{"compound": "HfZrO4 (hafnium zirconate)", "space_group": "Cmmm, orthorhombic", "system": "W incorporated on the Zr sublattice", "method": "r²SCAN", "Bader charge of the W atom in charge state -3 [e]": 1.69}
{"compound": "InAl3P4", "space_group": "P-43m", "system": "W on In's site, an ordered alloy", "method": "r²SCAN", "Bader charge of the W atom in charge state +2 [e]": 1.25, "Bader charge of the W atom in charge state +1 [e]": 1.17, "Bader charge of the W atom in charge state -1 [e]": 0.86}